DFT results

With harmonic transition-state theory on RPBE//rev-vdW-DF2, we obtain for the reaction MoH2Cp2* → MoH2(Cp)* + (Cp)* on Mo(321) precovered with 1.8 (Cp) per nm² (surface cell area 1.67 nm²) (remark: the barrier may be far too high, as the path may not begin at the reactant's lowest pose; any barrier to entering the layer is left out; may be too fast, as any rise to the separated fragments isn't counted) a log10 of the reaction probability per collision from the gas (300 °C, if the layer doesn't block it) of -5.5.

With LAK on r²SCAN geometries, we obtain for a Ga atom (bonded to 4 O; 2.25 Å from the defect) at interstitial H (charge +1; as a hydroxyl; nearest metals Ga at 2.2 Å, Zn at 2.4 Å, Ga at 2.7 Å, In at 2.8 Å and In at 2.9 Å) in amorphous 1:4:1 indium-gallium-zinc oxide (remark: such values missed their lab check; a learned potential made the glass) a quadrupole coupling C_Q of ⁷¹Ga of 12.6 MHz.

Calculations on an O atom (bonded to 2 In and 1 Zn; 2.28 Å from the defect) at an O vacancy with one H 4.6 Å away (charge +1; as H on metal; the missing O was bonded to 1 In and 3 Zn; the metals nearest to the vacant site are Zn at 1.9 Å, Zn at 2.3 Å, In at 2.6 Å, Zn at 2.9 Å and Ga at 3.2 Å) in InGaZnO₄ quenched into the amorphous state at 270 K ps⁻¹ with LAK on r²SCAN geometries (remark: such values missed their lab check; a learned potential made the glass; includes a lasting rearrangement of the glass) yield a quadrupole coupling C_Q of ¹⁷O of 5.20 MHz.

With DD-RSH-CAM, we obtain for a Cd dopant on a Mg site (CdMg) in normal spinel MgAl₂O₄ a distance from the Cd atom to its nearest neighbour, O (charge +1) of 2.04 Å, a displacement of the Cd atom from the lattice site (charge +1) of 0.12 Å, a distance from the Cd atom to its nearest neighbour, O (charge 0) of 2.07 Å, a displacement of the Cd atom from the lattice site (charge 0) of 0.00 Å, a distance from the Cd atom to its nearest neighbour, O (charge -1) of 2.14 Å and a displacement of the Cd atom from the lattice site (charge -1) of 0.01 Å.

With HSE06 on r²SCAN geometries, we obtain for a Zn atom (bonded to 4 O; 3.76 Å from the defect) at interstitial H (charge -1; as H on metal; nearest metals Ga at 1.6 Å, In at 2.3 Å, Zn at 2.7 Å, In at 2.8 Å and In at 3.3 Å) in amorphous 3:2:1 indium-gallium-zinc oxide (remark: such values missed their lab check; a learned potential made the glass; usually not the lowest form at this charge) a quadrupole coupling C_Q of ⁶⁷Zn of 46.2 MHz.

Calculations on Mg on Ta's site in amorphous TaB2 (mean over sites) with r²SCAN (remark: a learned potential made the glass) yield a Bader charge of Mg of 1.66 e, a Bader volume of Mg of 4.8 Å³, a magnetic moment of Mg of 0 μB and a distance from Mg to its nearest atom of 2.25 Å.

With r²SCAN-D4/SMD//B3LYP-D4, we obtain for the aqueous cleavage of the Ge-O bond of Ge(OH)3-OGe(OH)3 (a cluster model of GeO2) by HF2⁻ (1 further explicit water, etchant at 1 mol/L, associative path) (remark: this method missed its lab check; in ωB97M-V/SMD it lies below a neighboring minimum, so is no barrier from that side; with so few waters the separated reactants lie too high, so the etchant seems too reactive) a Gibbs energy of the second transition state relative to the separated reactants (H transfer, 25 °C) of -9.2 kJ/mol.

Calculations on the aqueous cleavage of the Si-Si bond of SiH(OSiH3)(SiH3)-SiH3 (a cluster model of silicon's native oxide) by HF2⁻ with NH4⁺ (associative mechanism, 3 additional explicit waters, preformed etchant complex at 1 mol/L) with PBE0-D3(BJ)/SMD//B3LYP-D4 (remark: this method missed its lab check; the change with temperature is unreliable; B3LYP-D4 and ωB97M-V disagree, so the saddle may be misplaced) yield a log10 of the Eyring rate per bond in s⁻¹ (80 °C, 1 mol/L of preassociated etchant) of -1.4.